First-principles data

formula & space group & system & theory & remark & result \\
\hline
LaRuSbO$_6$(11$\bar{2}$0) surface & P312, no. 149 & 10.5 Å thick film & PBEsol & - & ionization potential (IP) 4.9 eV \\
magnesium ruthenium hydride Mg$_2$RuH$_6$ & Fm$\bar{3}$m, no. 225 & - & BLYP & doubtful: it includes the strain energy of another functional's geometry & heat of formation -0.3 eV atom⁻¹ \\
Zr6SiGe5 & C2 & - & TPSS & - & calculated band-gap energy 0.0 eV \\
InAl$_2$As$_2$Sb & P3m1, no. 156 & Zn incorporated on the In sublattice (next to 1 As and 3 Sb), 1 in every 8 substituted & HSE06 & doubtful & total spin magnetic moment of the cell 0.000 μ_B; maximum spin magnetic moment on a single atom 0.000 μ_B \\